| Crystal | Case | Functional | Remark | Average inverse phonon lifetime due to defects at 1 THz [ns⁻¹] |
|---|---|---|---|---|
| beta-Ga$_2$O$_3$ | P replacing O ($\mathrm{P_{O}}$), threefold-coordinated O site with two tetrahedral Ga neighbors, -1 charge state, P displaced off-site, free-carrier scattering neglected, defect concentration 1×10²⁰ cm⁻³ | HSE06 (partly with r2SCAN force constants) + T-matrix and Boltzmann transport | the same calculation in r2SCAN missed its lab check on dopants that give free carriers; the defect's scattering is probably a little low; the longest shear waves are probably too slow | 1.8 |